DFT results

lone In adatom at a step of Ag(100) whose edge runs along a close-packed row
functional: GGA-PBEsol
remark: the same calculation in r2SCAN+rVV10 missed its lab check on metal adatoms
adsorption energy at the step's foot, from the free atom (negative if bound): -3.125 eV

a single Nb adatom at a B step (with a triangular microfacet) of Rh(111)
functional: r2SCAN+rVV10
remark: this method missed its lab check on metal adatoms; the adatom is metastable, as it's lower once it enters or rearranges the surface; the slab's magnetism may be an artefact
adsorption energy at the step's foot, from the free atom (negative if bound): -7.724 eV

isolated Al adatom at an Ti-alloyed A-type step edge on Al(111) (Ti in alternate edge sites)
functional: GGA-PBEsol
remark: the same calculation in r2SCAN+rVV10 missed its lab check on metal adatoms; the added element's arrangement is assumed
adsorption energy at the step's foot, from the free atom (negative if bound): -3.877 eV

lone Mo adatom at a square-microfaceted A step on Pd(111)
functional: RPBE
remark: the same calculation in r2SCAN+rVV10 missed its lab check on metal adatoms; the adatom is metastable, as it's lower once it enters or rearranges the surface; functionals disagree on its spin; the slab's magnetism may be an artefact
adsorption energy at the step's foot, from the free atom (negative if bound): -4.596 eV

lone Mg adatom at a step of Pt(100) whose edge runs along a close-packed row
functional: r2SCAN+rVV10
remark: this method missed its lab check on metal adatoms; the program warned about an electronic state
adsorption energy at the step's foot, from the free atom (negative if bound): -4.401 eV

single palladium adatom at the B-type step edge, with its triangular microfacet, on copper (111)
functional: r2SCAN+rVV10
remark: this method missed its lab check on metal adatoms
adsorption energy at the step's foot, from the free atom (negative if bound): -4.432 eV